Compound & Space group & Method & Nearest neighbours (Cr–O) [Å] & Nearest neighbours (Ti–O) [Å] \\
\hline
Cr1 O4 Ti1 & C2/m, #12 & r2SCAN+U & 1.70 & 1.83 \\